With r2SCAN+rVV10, we obtain for the (1 0 1) face of Li$_{3}$Zn$_{4}$In$_{2}$AlS$_{10}$ [#1] (remark: may be polar) an E$_{surf}$ of 0.8 J/m2.
Calculations on the (0 0 1) face of Na$_{2}$Mo$_{3}$Se$_{4}$ [#2] with DFT-r2SCAN (remark: may be polar) yield an E$_{surf}$ of 0.5 J/m2.
With r2SCAN+rVV10, we obtain for the (0 1 0) face of antiperovskite Sr$_{3}$GeO [#62] (remark: may be polar) an E$_{surf}$ of 1.0 J/m2.
With DFT-r2SCAN, we obtain for the (1 0 0) face of K$_{2}$DyReO$_{6}$ [#225] (remark: may be polar) an E$_{surf}$ of 1.2 J/m2.
With DFT-r2SCAN, we obtain for the (3 2 1) face of La$_{3}$Cu$_{3}$Sb$_{4}$ [#220] (remark: may be polar) an E$_{surf}$ of 1.1 J/m2.
Calculations on the (1 2 0) face of NbW$_{2}$B [#86] with DFT-r2SCAN yield an E$_{surf}$ of 3.1 J/m2.
With DFT-r2SCAN, we obtain for the (0 1 1) face of Zr$_{6}$O$_{11}$ [#25] an E$_{surf}$ of 1.4 J/m2.
Calculations on the (0001) face of Sr$_{10}$O(AsO$_{4}$)$_{6}$ [#174] with DFT-r2SCAN (remark: may be polar) yield an E$_{surf}$ of 0.7 J/m2.
Calculations on the (001) surface of LuBiS3 [C2/m] with r2SCAN+rVV10 yield an E$_{surf}$ of 0.1 J/m2.
With DFT-r2SCAN, we obtain for the (0001) face of Mg$_{2}$Sn$_{5}$Te$_{8}$ [#164] an E$_{surf}$ of 0.1 J/m2.
Calculations on the (2 0 1) face of Ba$_{2}$CuP$_{2}$ [#12] with r2SCAN+rVV10 yield an E$_{surf}$ of 0.7 J/m2.
Calculations on the (0001) face of Sm$_{2}$Mg$_{2}$NiCuBi$_{4}$ [#156] with r2SCAN+rVV10 yield an E$_{surf}$ of 0.7 J/m2.
With DFT-r2SCAN, we obtain for the (1 1 2) face of AcTh$_{2}$NbO$_{8}$ [#121] an E$_{surf}$ of 1.0 J/m2.
Calculations on the (001) surface of La5YIr3 [Cm] with DFT-r2SCAN yield an E$_{surf}$ of 0.4 J/m2.
With r2SCAN+rVV10, we obtain for the (11-22) face of Pt$_{2}$B [#164] an E$_{surf}$ of 1.7 J/m2.
With DFT-r2SCAN, we obtain for the (0 2 1) face of BiP$_{9}$ [#11] an E$_{surf}$ of 0.1 J/m2.
Calculations on the (0 0 1) face of BaIr$_{2}$P$_{2}$ [#139] with r2SCAN+rVV10 yield an E$_{surf}$ of 0.9 J/m2.
Calculations on the (2 0 1) face of Ca$_{24}$Mg$_{7}$PdO$_{32}$ [#12] with DFT-r2SCAN yield an E$_{surf}$ of 0.7 J/m2.
Calculations on the (1 1 0) face of Ca$_{7}$Cu$_{8}$NiO$_{16}$ [#38] with DFT-r2SCAN yield an E$_{surf}$ of 1.4 J/m2.
With DFT-r2SCAN, we obtain for the (10-11) face of KNbO$_{2}$ [#166] an E$_{surf}$ of 0.3 J/m2.
With DFT-r2SCAN, we obtain for the (1 1 1) face of MgVOsIr [#216] an E$_{surf}$ of 3.0 J/m2.
Calculations on the (0001) face of Pt$_{6}$Sb [#176] with DFT-r2SCAN (remark: perhaps lowered by a distortion) yield an E$_{surf}$ of 1.1 J/m2.
With r2SCAN+rVV10, we obtain for the (0001) face of KB$_{4}$N$_{4}$ [#166] an E$_{surf}$ of 0.1 J/m2.
With DFT-r2SCAN, we obtain for the (2 1 0) face of ordered BeGe$_{0.4}$Si$_{0.6}$N$_{2}$ [#33] (remark: may be polar) an E$_{surf}$ of 2.4 J/m2.